| Compound | Symmetry | Method | Mass per unit volume [g cm⁻³] | Formation energy ΔE_cp relative to the most competing phases [meV atom⁻¹] | Cohesive energy (E_coh) [eV per atom] |
|---|---|---|---|---|---|
| CuNi3O4 | Cmmm | DFT-r2SCAN | 6.88 | 40 | 4.68 |